Calculated properties

| Formula | Symmetry | Method | Result |
|---|---|---|---|
| LaRh₂Sb₂ | No. 129 | r2SCAN meta-GGA | total DOS at the Fermi energy calculated with SOC 0.59 per eV per atom |
| CoHf₆P₂ | No. 189 | r2SCAN meta-GGA | total DOS at the Fermi energy calculated with SOC 0.59 per eV per atom; E_coh (SOC) 6.08 eV atom⁻¹ |
| PdAg4Au4 | I4/mmm | r2SCAN meta-GGA | total DOS at the Fermi energy calculated with SOC 0.28 per eV per atom |
| Bi₂CoO₆ | No. 150 | r2SCAN+U | total DOS at the Fermi energy calculated with SOC 0.34 per eV per atom |
| IrRh₅Ti₂ | No. 55 | r2SCAN meta-GGA | total DOS at the Fermi energy calculated with SOC 0.76 per eV per atom; E_coh (SOC) 5.94 eV atom⁻¹ |
| IrSi₃Y₂ | No. 194 | r2SCAN meta-GGA | total DOS at the Fermi energy calculated with SOC 0.24 per eV per atom; E_coh (SOC) 5.75 eV atom⁻¹ |
| BiIrO₆Zr | No. 163 | r2SCAN meta-GGA | total DOS at the Fermi energy calculated with SOC 0.18 per eV per atom |
| CoTeSe | P213 | r2SCAN meta-GGA | total DOS at the Fermi energy calculated with SOC 0.31 per eV per atom |
| Au₂Ca₄Sr | No. 11 | r2SCAN meta-GGA | total DOS at the Fermi energy calculated with SOC 0.79 per eV per atom |
| Cr₂PtRh₈ | No. 12 | r2SCAN meta-GGA | total DOS at the Fermi energy calculated with SOC 1.04 per eV per atom; E_coh (SOC) 5.02 eV atom⁻¹ |
| AlMg₄Sn₃Sr₂ | No. 115 | r2SCAN meta-GGA | total DOS at the Fermi energy calculated with SOC 0.27 per eV per atom |
| MnPd₃Te₈ | No. 12 | r2SCAN+rVV10 | total DOS at the Fermi energy calculated with SOC 0.49 per eV per atom |
| Cu₂Pt₄Rh₃ | No. 12 | r2SCAN meta-GGA | total DOS at the Fermi energy calculated with SOC 1.13 per eV per atom; E_coh (SOC) 4.97 eV atom⁻¹ |
| Cu₅Pt₆ | No. 1 | r2SCAN meta-GGA | total DOS at the Fermi energy calculated with SOC 0.67 per eV per atom; E_coh (SOC) 4.70 eV atom⁻¹ |
| Ir₃VY₂ | No. 166 | r2SCAN meta-GGA | total DOS at the Fermi energy calculated with SOC 0.59 per eV per atom; E_coh (SOC) 6.21 eV atom⁻¹ |
| Ir₄Si₃VY₂ | No. 115 | r2SCAN meta-GGA | total DOS at the Fermi energy calculated with SOC 0.53 per eV per atom; E_coh (SOC) 6.30 eV atom⁻¹ |